RPBE predicts that interstitial O at the Σ3 (112)[1-10] symmetric tilt grain boundary in rock-salt TiN (one solute atom per 0.88 nm²) (remark: not checked against measurements) has a Rice-Wang ΔW_sep per solute, most favorable free-surface site on either side of the fracture (< 0 embrittling) of -1.96 eV.

r2SCAN predicts that Mn_Ru at the Σ5 (210)[001] STGB of CsCl-type RuAl (one solute atom per 1.19 nm²) (remark: not checked against measurements; the host has moments that may be an artifact) has a Rice-Wang ΔW_sep per solute, most favorable free-surface site on either side of the fracture (< 0 embrittling) of -0.40 eV, a change in work of separation per area, solute in the most favourable surface site on either side of the fracture of -0.05 J/m² and a solute segregation energy to the free surface of RuAl, substitutional bulk reference, most favourable site on either fracture surface (negative favours segregation) of -1.02 eV.

RPBE gives Nb→Rh substitution (Nb in place of Rh) at the Σ3 (112)[1-10] symmetric tilt GB in CsCl-structure RhAl (one solute atom per 0.87 nm²) (remark: not checked against measurements) a Rice-Wang ΔW_sep per solute, most favorable free-surface site on either side of the fracture (< 0 embrittling) of 0.33 eV.

r2SCAN gives Mg at the coincidence interface of Ru(0001) with bcc Ta(110) (one solute atom per 0.76 nm², matched at 6:5 surface cells, rotated by 19.5°, Ta strained by 0.2% and -1.8%) (remark: this method missed its lab check; an idealized interface, with no sites tried inside the Ta; the conductor would break within itself first) a free-surface minus interface segregation energy per solute atom (Rice-Wang, negative = embrittling), with the solute on the Ru fracture surface of -1.35 eV and a Δ(2γ_int), solute on the Ru fracture surface of -0.28 J/m².

r2SCAN predicts that Ru at the Rh(111)/TaN(0001) coincidence interface with N-terminated WC-type TaN (one solute atom per 1.00 nm², matched at 16:13 surface cells, rotated by 13.9°, TaN strained by 1.5% and 1.5%) (remark: this method missed its lab check; an idealized interface, with no sites tried inside the TaN; the host has moments that may be an artifact; the fracture surfaces are metastable) has a free-surface minus interface segregation energy per solute atom (Rice-Wang, negative = embrittling), with the solute on the Rh fracture surface of 0.00 eV and a Δ(2γ_int), solute on the Rh fracture surface of 0.00 J/m².

RPBE predicts that interstitial F at the (114)[1-10] symmetric tilt grain boundary in C11b WSi₂ (one solute atom per 0.82 nm²) (remark: not checked against measurements; on the faces it's nearly two separate defects) has a Δ(2γ_int) per solute atom in the Rice-Wang model, solute in the as-cleaved position (negative = embrittling) of -3.47 eV.

RPBE predicts that Ru substituting for Ni at the Σ5 (310)[001] symmetric tilt grain boundary in fluorite NiSi2 (one solute atom per 0.92 nm²) (remark: not checked against measurements; the fracture surfaces are metastable; the cut leaves faces that lie above the crystal's plain ones) has a Rice-Wang ΔW_sep per solute, most favorable free-surface site on either side of the fracture (< 0 embrittling) of 0.23 eV.

r2SCAN gives a solute Ta atom at the [1-10] symmetric tilt CSL boundary Σ19(331) in FCC Cu (one solute atom per 1.11 nm²) (remark: only its sign was checked against measurements) a Rice-Wang ΔW_sep per solute, most favorable free-surface site on either side of the fracture (< 0 embrittling) of 0.16 eV and a change in work of separation per area, solute in the most favourable surface site on either side of the fracture of 0.02 J/m².